Calculated properties

YHfPd6 in P4/mmm by r2SCAN => Fermi-level DOS including spin-orbit effects 0.20 per eV per atom
Ca2Pt4Ge3Si in P-4m2 by r2SCAN => volume-normalised absorption cross-section of a small spherical particle in water over 400–700 nm 29 μm²/μm³, volume-normalised absorption cross-section of a small spherical particle in water over 700–1350 nm 4.8 μm²/μm³
CdCoTeO₆ in P-31c, No. 163 by r²SCAN+U => Co-projected spin moment magnitude from a calculation with spin-orbit coupling 1.01 μB
Na₃VSe₄ in P-43m, No. 215 by r²SCAN+rVV10 => asymmetry parameter of the electric field gradient at Se 0.00
AgC₄NH₃I in P-1, No. 2 by r²SCAN+rVV10 => slope of Eg versus pressure -85.8 meV/GPa, calculated volumetric deformation potential of the energy gap 1.18 eV, calculated direct band gap deformation potential ∂Eg,dir/∂ln V -0.31 eV, K 13.8 GPa
SrMnNiP2 in I-4m2 by HSE06 => calculated band gap Eg 0.00 eV
La₂Ir₃GaAl₄ in P-4m2, No. 115 by r2SCAN => product of resistivity and electron mean free path along the least favourable axis 27.4 ×10⁻¹⁶ Ω m²
MgZr₂F₁₀ in C2/c, No. 15 by r²SCAN shifted to the HSE06 gap => refractive index at 589 nm in a direction 3° from the a axis 1.50, refractive index at 589 nm approximately along c* 1.51, refractive index for 589 nm light polarised parallel to the b-axis 1.53